compound, space group, theory, remark, result
Nb5C2, C2/c, DFT-r2SCAN, "metallic, and in good metals electrons carry most of the heat", B/G 2.90; P-wave velocity V_P 6.43 km s⁻¹; S-wave velocity V_S 3.12 km s⁻¹; average sound speed v_avg 3.51 km s⁻¹; Debye temperature θ_D 426 K; lower limit of lattice thermal conductivity 1.2 W/(m K)
La3Pd2Al7, R-3m, DFT-r2SCAN, -, real dielectric function ε_1(633 nm) -0.74; imaginary part of the relative permittivity at 633 nm 26